DFT results

According to DFT (r2SCAN), SiC in P42/mnm (-3% uniaxial strain along [100]) has a computed E$_{g}$ of 2.39 eV. In experiments on unstrained SiC (4H, P63mc), the band gap is 3.23 eV (approximate).
According to DFT (r2SCAN), CsRbNa2Ti2O6 in Amm2 (+2.4% uniaxial strain along [100]) has a strain energy of 5.502 meV atom⁻¹ and a σ$_{uniaxial}$ (tensile > 0) of 4.789 GPa.
According to DFT (PBEsol), orthorhombic Li3 Nb1 O4 in Imm2 has a lowest ω$_{opt}$(Γ) (< 0 if imaginary) of -40.72 1/cm.
According to DFT (r2SCAN), tetragonal Ba1 Bi1 Li2 P1 in I4mm has an E$_{form}$ of -0.85 eV per atom.
At the PET-OMAD-S+D3(BJ) (machine-learned potential) level, Cs4BaSr3As2Sb2 in Fmm2 shows a K$_{0}$ of 18 GPa.
At the DFT (r2SCAN) level, Hf2TiSe3Te3 in P3m1 (at 1 GPa) shows a density of electronic states g(E) within roughly 0.2 eV on either side of the Fermi level of 0.226 states/eV per atom.
According to HSEsol, cubic Mg1 Pd4 Y1 in F$\bar{4}$3m has a K$_{0}$ of 137 GPa.
According to r²SCAN+SOC, tetragonal Nb1 Sb2 Si2 Zr1 in P4mm has an E$_{form}$ of -0.54 eV per atom.